{"formula": "2H-aluminium nitride", "case": "nearest-neighbor V_N–Si_Al pair, charge -3, spin 1/2, about Cs symmetry, nucleus: Al with 4 N at 1.81 to 1.93 Å, 3.24 Å from the atom with the most spin, mean of 2 alike", "xc": "DD-PBE0 on HSE06 geometries", "remark": "the isotropic part lacks core polarization", "isotropic ²⁷Al hyperfine coupling a [MHz]": -4.61, "axial ²⁷Al hyperfine coupling b (A∥ = a + 2b) [MHz]": 0.24}
{"formula": "sapphire (aluminum(III) oxide)", "case": "nearest-neighbor F_O–Ca_Al pair, charge +2, spin 1, about C1 symmetry, nucleus: Al with 6 O at 1.80 to 2.04 Å, 6.44 Å from the atom with the most spin", "xc": "PBEsol on HSE06 geometries", "remark": "the isotropic part lacks core polarization", "isotropic ²⁷Al hyperfine coupling a [MHz]": -6.41, "axial ²⁷Al hyperfine coupling b (A∥ = a + 2b) [MHz]": -0.35}
{"formula": "hafnium zirconate (HfZrO4)", "sg": "Pc", "case": "nearest-neighbor La_Zr–Al_Hf pair, polar orthorhombic phase, Hf and Zr in alternate (001) planes, charge -1, spin 1/2, about C1 symmetry, nucleus: Al with 5 O at 1.84 to 1.98 Å, part of the defect, 1.87 Å from the atom with the most spin", "xc": "HSE06", "remark": "this charge is never the stable one; the isotropic part lacks core polarization", "isotropic ²⁷Al hyperfine coupling a [MHz]": -10.4, "axial ²⁷Al hyperfine coupling b (A∥ = a + 2b) [MHz]": 1.00}